PET-OMat-S (machine-learned potential) predicts that CoW2 (Cmmm, #65) has a lowest q = 0 optical phonon frequency ν_opt (minus sign if imaginary) of 95.40 cm⁻¹.
r2SCAN+D3(BJ) predicts that TiZrHfSe6 (P312, #149) (under 1.5 GPa) has an a of 6.360 Å, a lattice parameter c of 5.975 Å, a D_calc of 6.279 g/cm³, a mean nearest-neighbor separation of 2.588 Å, a shortest Ti–neighbor distance in the first coordination shell of 2.569 Å and a maximum distance from Ti to its first-shell neighbors of 2.569 Å.